First-principles data

| Compound | Symmetry | Theory | Remark | Result |
|---|---|---|---|---|
| SrCrF6 | P312 | PBEsol+U | - | direction-averaged hole mass mh (harmonic mean) 5.408 m_0; Hill-averaged shear modulus GH 12.60 GPa; aggregate Young's modulus Y (VRH) 33.89 GPa; elastic stiffness c11 42.72 GPa; elastic stiffness c12 26.25 GPa; elastic stiffness c13 33.28 GPa |
| CdZn2SSe2 | Cm | PBEsol | - | direction-averaged hole mass mh (harmonic mean) 0.243 m_0; Hill-averaged shear modulus GH 24.65 GPa; aggregate Young's modulus Y (VRH) 65.52 GPa; Poisson's ratio νH in the Hill approximation 0.329; polycrystalline longitudinal sound velocity 4.302 km/s |
| BaMg2SeS2 | Immm | r2SCAN | - | direction-averaged hole mass mh (harmonic mean) 0.495 m_0 |
| thallium rhodium fluoride (TlRhF₆) | R3̄, No. 148 | N12 | doubtful | direction-averaged hole mass mh (harmonic mean) 6.300 m_0 |
| zinc cadmium mercury sulfide (ZnCd₂HgS₄) | P4̄2m, No. 111 | PBEsol | - | direction-averaged hole mass mh (harmonic mean) 0.235 m_0; Hill-averaged shear modulus GH 20.35 GPa; aggregate Young's modulus Y (VRH) 55.28 GPa; largest normal-mode wavenumber at the simulation cell's Brillouin-zone center 296.5 cm-1; formation energy referenced to the P4̄3m phases of Cd₃HgS₄ and Zn₃HgS₄ 4.201 meV atom⁻¹; Poisson's ratio νH in the Hill approximation 0.358 |
| rubidium lead cadmium selenide (Rb₂PbCd₂Se₄) | C2/m, No. 12 | WC | - | direction-averaged hole mass mh (harmonic mean) 0.937 m_0 |
| Ca₃AlGa₂Si₂NbO₁₄ | C2, No. 5 | r2SCAN | doubtful | direction-averaged hole mass mh (harmonic mean) 3.517 m_0 |
| K₃RbSeTe | R3m, No. 160 | mBEEF | doubtful | direction-averaged hole mass mh (harmonic mean) 2.622 m_0 |